Calculations on AlIn$_2$Sb$_3$ in I-4m2, No. 119 with r²SCAN+rVV10 yield an atomic volume of 32.7 Å³/atom.

Calculations on Mg$_5$BaSb$_4$ in P-3m1, No. 164 with HSE06 hybrid DFT yield a theoretical band gap of 0.82 eV.

With r2SCAN meta-GGA, we obtain for ZrCa$_4$N$_4$ in P-1, No. 2 a net magnetization of 0.00 Bohr magnetons per atom.

Calculations on Fe$_9$Ti$_2$Y in P4/mbm, No. 127 with r2SCAN meta-GGA yield an atomic volume of 14.0 Å³/atom.

With r2SCAN meta-GGA, we obtain for Ir$_2$Ni in Immm, No. 71 a heat of formation of -0.01 eV/atom.

Calculations on GaBiO$_3$ in Pcca, No. 54 with r²SCANh (remark: without LO-TO splitting) yield a maximum zone-center phonon frequency (no LO-TO splitting) of 758 1/cm.

Calculations on a Ga$_3$CdBa(1 1 2) slab in I-4m2, No. 119 with r2SCAN meta-GGA yield a specific surface energy of 0.74 J/m^2.

Calculations on the (310) surface of Ba2HfTiO6 in P4mm with r2SCAN meta-GGA yield a specific surface energy of 1.35 J/m^2.

Calculations on Cu$_2$GeSeS$_2$ in Cc, No. 9 (temperature: 300) with Boltzmann equation in the hybrid HSE06 yield a direction-averaged lattice thermal conductivity κ$_{lat}$ at 300 K from the HSE06 phonon BTE of 2.28 W/m·K, a lowest principal lattice thermal conductivity κ$_{lat}$ at T = 300 K with the HSE06 hybrid functional of 2.03 W/m·K, a ratio of κ$_L$ along the most conductive direction to that along the least conductive at 300 K (Boltzmann transport, HSE06) of 1.32, an average fractional linewidth Γ/ω at T = 300 K from the HSE06 phonon BTE of 4.29 % and a ratio of coherences' conductivity κ$_C$ to total lattice thermal conductivity at 300 K (Boltzmann equation, HSE06) of 7.44 %.

With rev-vdW-DF2, we obtain for alpha-germanium(II) sulfide a heat of formation of -0.34 eV/atom. As measured, GeS (Pnma) has a formation enthalpy of -69 kJ/mol, or -0.358 eV/atom (orthorhombic).

Calculations on CaGe3Se4 in Pm with r²SCAN+rVV10 yield an atomic volume of 24.1 Å³/atom.

With r2SCAN meta-GGA, we obtain for PtRhMn$_6$ in P4/mmm, No. 123 a B$_0$ of 123 GPa.

With r2SCAN meta-GGA, we obtain for SrCu5P3 in Cmcm an atomic volume of 15.1 Å³/atom.

Calculations on Pb5ZrTi4O15 in Cmm2 with r²SCAN with the gap of HSE06, with independent particles yield a maximum principal long-wavelength index of refraction of 2.35 and an oscillator energy in the single-oscillator model of refractive index dispersion of 7.7 eV.

With r²SCAN, for the best-conducting or the mean polarisation, we obtain for B2 terbium monoantimonide (remark: above a zero of ε1 at 1.61 eV that is too damped to count) a lowest plasmon excitation energy (polarization-averaged or polarized along the best-conducting direction) of 15.39 eV.

With Boltzmann equation in r²SCAN, with Mg's mass set to 89, we obtain for InMgCuTe$_3$ in Cc, No. 9 (temperature: 300, grain: 20, mass of: Mg, mass: 89.0) an average lattice thermal conductivity at 300 K (BTE, r2SCAN) with the atomic mass of one element changed of 5.05 W/m·K, a lattice thermal conductivity along the most conductive direction at 300 K (BTE, r2SCAN, atomic mass of one element changed) of 5.32 W/m·K, a κ$_{lat}$ along the lowest-conductivity axis (T = 300 K, BTE, r²SCAN, mass of one atomic species changed) of 4.69 W/m·K, a κ$_L$,max/κ$_L$,min at 300 K (r²SCAN, BTE, mass of one element modified) of 1.13, a direction-averaged κ$_L$ at 300 K without isotope scattering (r2SCAN phonon BTE, modified atomic mass for one element) of 5.11 W/m·K and a mean relative phonon linewidth at 300 K (BTE, r2SCAN, one element's mass changed) of 1.49 %.